DFT results

compound, symmetry, system, functional, remark, result
Ag2GaInSe2Te2, "C2, No. 5", "(100) facet, 12.5 Å thin film", DFT (r2SCAN), -, E_surf 0.5 J m-2
Al3Ga3N4P2, "P3m1, No. 156", "neutral N-site vacancy (site 3 of 4), 36-site supercell, all Δμ = 0 relative to the elemental phases", hybrid DFT (HSE06), doubtful: it includes the strain energy of another functional's geometry, defect formation energy 4.2 eV